Simulation summary

Q: What does PBE0-D3(BJ)/SMD//B3LYP-D4 with 12 explicit outer waters give for the aqueous equilibrium [Ge(OH)5]⁻ + C6H8O7 ⇌ [Ge(C6H5O7)(OH)2(H2O)]⁻ + 2 H2O (ligand, in any protonation state: citrate) (remark: not checked against measurements, and ωB97M-V/SMD's mean absolute error on binding constants is 1.8 log units)?
A: The decimal logarithm of the equilibrium constant K at 25 °C is 13.3.

Q: What does r2SCAN-D4/SMD//B3LYP-D4 with 12 explicit outer waters give for the complexation equilibrium VO2(H2O)4⁺ + H4SiO4 = VO(H3SiO4)(OH)(H2O)3⁺ + H2O in aqueous medium (ligand, in any protonation state: silicate) (remark: not checked against measurements, and ωB97M-V/SMD's mean absolute error on binding constants is 1.8 log units)?
A: The decimal logarithm of the equilibrium constant K at 25 °C is -3.5.

Task: estimate the ωB97M-V/SMD//B3LYP-D4 with 12 explicit outer waters plus a DLPNO-CCSD(T) correction found without them result for the aqueous equilibrium [Hf(OH)2(H2O)6]²⁺ + HSO4⁻ + H⁺ ⇌ [Hf(SO4)(H2O)7]²⁺ + H2O (ligand, in any protonation state: sulfate) (remark: not checked against measurements, and ωB97M-V/SMD's mean absolute error on binding constants is 1.8 log units).
Answer: decimal logarithm of the equilibrium constant K at 25 °C 9.1

Task: estimate the ωB97M-V/C-PCM//B3LYP-D4 with no outer waters result for the aqueous equilibrium [Sn(OH)6]²⁻ + C2H2O4 ⇌ [Sn(C2O4)(OH)4]²⁻ + 2 H2O (ligand, in any protonation state: oxalate) (remark: not checked against measurements, and ωB97M-V/SMD's mean absolute error on binding constants is 8.1 log units).
Answer: decimal logarithm of the equilibrium constant K at 25 °C 26.8